LaSc2In3 (space group P4/mmm) was studied in TM (remark: doubtful: it includes the strain energy of another functional's geometry), where its formation enthalpy equals -0.51 eV per atom.
monoclinic CdPbAsP (space group Cc) was studied in r2SCAN+rVV10 (remark: doubtful: it includes the strain energy of another functional's geometry), where its formation enthalpy equals 0.01 eV per atom.
trigonal Hf2TiTe6 (space group P-31m) was studied in r2SCAN+rVV10 (remark: doubtful: it includes the strain energy of another functional's geometry), where its formation enthalpy equals -0.92 eV per atom.
monoclinic FeHgO (space group C2/m) was studied in GGA-PBEsol, where its formation enthalpy equals -0.48 eV per atom.
BaAu11Zn (space group C2/m) was studied in r2SCAN+SOC (remark: doubtful: it includes the strain energy of another functional's geometry), where its formation enthalpy equals -0.26 eV per atom.
HfTiNi8 (space group P4/m) was studied in SevenNet-l3i5 (machine-learned potential), where its formation enthalpy equals -0.40 eV per atom.
tetragonal ordered Cs0.5K0.5MgSb0.25As0.75 (space group I4mm) was studied in HSE, where its formation enthalpy equals -0.73 eV per atom.
monoclinic Ag2Zn2TeO6 (space group C2/m) was studied in MACE-MPA-0 (machine-learned potential), where its formation enthalpy equals -1.07 eV per atom.
Within GGA-PBEsol, tetragonal Y2Sc3In2N7 (space group I4mm) is found to have a formation enthalpy of -1.34 eV per atom.
trigonal Na2Ba6PN (space group P-3m1) was studied in PET-OMat-S (machine-learned potential), where its formation enthalpy equals -0.36 eV per atom.
Within mBEEF, orthorhombic Au3In4Sb2 (space group Immm) (remark: doubtful: it includes the strain energy of another functional's geometry) is found to have a formation enthalpy of -0.27 eV per atom.
A two-dimensional (2D) nanosheet of monoclinic ordered W0.6Mo0.4S1.2Se0.8 (space group Cm) (1L) was studied in rev-vdW-DF2 (remark: doubtful: it includes the strain energy of another functional's geometry), where its formation enthalpy equals -0.77 eV per atom.
rhombohedral TiPd4Al3 (space group R-3m) was studied in r²SCAN, where its formation enthalpy equals -0.82 eV per atom.
orthorhombic MgPt2AlGa (space group Fmm2) was studied in GGA-PBEsol, where its formation enthalpy equals -0.76 eV per atom.
Within r²SCAN, orthorhombic Rh2Ni3 (space group Immm) is found to have a formation enthalpy of 0.02 eV per atom.
Within LDA, orthorhombic Mg4La4BiSb3O2 (space group Amm2) (remark: doubtful: it includes the strain energy of another functional's geometry) is found to have a formation enthalpy of -1.45 eV per atom.